Simulation summary

Task: estimate the rev-vdW-DF2 result for the band of the Si-O stretch of OH bonded to Hf and Si (mixed with the torsion of OH bonded to Si; 2 modes per cell) at the reacting site before the step Hf-O-H* + SiH3(NiPr2) → Hf-O-SiH3* + HNiPr2 (earlier: HfCl4 binds at O-H and loses Cl as HCl, then H2O replaces the grafted group's Cl with OH, releasing HCl (three times)) on SiO2(101) (α-cristobalite, 4.9 single silanols/nm²) (A_cell = 1.6 nm²).
Answer: ⟨d⟩ of the stretching bonds 1.682 angstrom